Simulation summary

formula & system & functional & remark & result \\
\hline
O$_{2}$* → 2 O* on CH$_{3}$-precovered Ru(0001) (5.9 CH$_{3}$/nm²) & slab area 1.02 × 10⁻¹⁴ cm² per cell & harmonic transition-state theory on optB88-vdW//rev-vdW-DF2 & the same calculation in rev-vdW-DF2 missed its lab check on clean surfaces' barriers; any barrier to entering the layer is left out & log₁₀ of the reaction probability per gas-surface collision at 300 °C, without blocking by the layer 0.0 \\
decomposition of AlI$_{3}$* to AlI$_{2}$* + I* over Al/Sc-terminated Al$_{3}$Sc(111) in the presence of preadsorbed atomic bromine (7.7 atoms/nm²) & slab area 1.16 × 10⁻¹⁴ cm² per cell & harmonic transition-state theory on RPBE//rev-vdW-DF2 & may be too fast, as any rise to the separated fragments isn't counted & log₁₀ of the reaction probability per gas-surface collision at 300 °C, without blocking by the layer -21.1 \\
the reaction IrCl(CO)3* → IrCl(CO)2* + CO* on Ir(111) precovered with 7.8 Si per nm² & 1.03 nm² cell & harmonic transition-state theory on r2SCAN+rVV10//rev-vdW-DF2 & the same calculation in rev-vdW-DF2 missed its lab check on clean surfaces' barriers; the barrier may be far too high, as the path may not begin at the reactant's lowest pose; only an estimate, as no saddle converged; may be too fast, as any rise to the separated fragments isn't counted & reactive sticking coefficient at 300 °C (log10) 0.0 \\
the reaction Al(CH3)3* → Al(CH3)2* + CH3* on Mo(321) precovered with 3.6 N(CH3)2 per nm² & 1.11 nm² cell & harmonic transition-state theory on r2SCAN+rVV10//rev-vdW-DF2 & the same calculation in rev-vdW-DF2 missed its lab check on clean surfaces' barriers; the layer rearranges into a higher form than its reference, and a lower one may exist; may be too fast, as any rise to the separated fragments isn't counted & log₁₀ of the reaction probability per gas-surface collision at 300 °C, without blocking by the layer -0.1 \\
the reaction Rh(EtCp)(cod)* → Rh(EtCp)* + cod* on Rh(211) precovered with 11.2 H per nm² & 1.78 nm² cell, cod: 1,5-cyclooctadiene & harmonic transition-state theory on optB88-vdW//rev-vdW-DF2 & the same calculation in rev-vdW-DF2 missed its lab check on clean surfaces' barriers; the barrier may be too high, as the path starts above the reactants' lowest state; a lower path, on which other bonds change too, may exist; DFT didn't follow the whole path; may be too fast, as any rise to the separated fragments isn't counted & log₁₀ of the reaction probability per gas-surface collision at 300 °C, without blocking by the layer -0.3 \\
splitting of surface-bound SiH$_{3}$N(CH$_{3}$)$_{2}$ into adsorbed SiH$_{2}$N(CH$_{3}$)$_{2}$ and one hydrogen adatom on the silicon-terminated (112) face of tetragonal MoSi$_{2}$ precovered with 6.5 bromine atoms per square nanometer & slab area 1.24 × 10⁻¹⁴ cm² per cell & harmonic transition-state theory on r2SCAN+rVV10//rev-vdW-DF2 & the same calculation in rev-vdW-DF2 missed its lab check on clean surfaces' barriers; the layer has a lower arrangement that the search missed; the surface itself rearranges; may be too fast, as any rise to the separated fragments isn't counted & log₁₀ of the reaction probability per gas-surface collision at 300 °C, without blocking by the layer -9.7 \\
the reaction W(CH3)6* → W(CH3)5* + CH3* on Si-terminated tetragonal WSi2(112) precovered with 14.5 Si per nm² & 1.24 nm² cell & harmonic transition-state theory on rev-vdW-DF2 & this method missed its lab check on clean surfaces' barriers; the search may have missed a lower arrangement of the layer; may be too fast, as any rise to the separated fragments isn't counted & reactive sticking coefficient at 300 °C (log10) -4.4 \\